Calculated properties

Calculations on RuAl (Pm-3m) (in shear on (110) along [1-11], other stresses relaxed) with r²SCAN (remark: past the first instability in r2SCAN) yield a stiffness of the softest long-wavelength acoustic mode at a shear strain of 21% of 34.1 GPa and a stiffness of the softest long-wavelength acoustic mode at a shear strain of 24.5% of 10.6 GPa. With CCSD(T)//ωB97X-D3(BJ), we obtain for the reaction GaCl<sub>2</sub>I(g) + e⁻ → GaCl<sub>2</sub>⁺(g) + I(g) + 2e⁻ (remark: not checked against measurements) a thermochemical threshold at 0 K of 11.03 eV. With HSE, we obtain for wurtzite Al<sub>0.75</sub>Sc<sub>0.25</sub>N doped with 50% Ga on the cation sites (stress-free, one quasi-random Ga24Sc12Al12N48 cell) a static dielectric tensor component ε<sub>11</sub> = ε<sub>22</sub> at constant strain (3 ∥ c) of 9.66 and an ε<sub>zz</sub> (static, z ∥ c) at constant strain of 11.92. Calculations on a top Al atom (originally bonded to 5 F) carrying 1 HCOO (the surface has 1 F fewer) on α-AlF<sub>3</sub>(01-12) (CN = 5 site) (1.92 nm² cell) with r2SCAN+rVV10 yield a QTAIM charge of the Al atom of 2.66 e, an overall QTAIM (Bader) charge of the ligands of -0.84 e, a Δz(Al), outward positive of 0.18 Å, a shortest Al–surface bond length of 1.79 Å and a number of bonds still linking the Al atom to the surface of 5.